Within r2SCAN meta-GGA, InNbS₂ [P6̄m2, no. 187] is found to have an rms Fermi velocity of 4.59 10⁵ m/s.
Within r2SCAN+rVV10, TlIrO₃ [P6₃/mmc, no. 194] is found to have an atomic volume of 15.2 A^3/atom.